Computed values

Crystal	Symmetry	Functional	Reflectance at 450 nm [%]	Reflectance at 550 nm [%]	Reflectance at 633 nm [%]	Reflectance at 650 nm [%]
cubic HfTiMoPt	F-43m	r²SCAN	63	52	58	59
tetragonal Cu3AsO4	I-42m	r²SCAN	12	17	18	18
ZnAl4	R-3m	r²SCAN	89	89	86	85
triclinic Ag4Zn3Al2	P-1	r²SCAN	69	66	67	67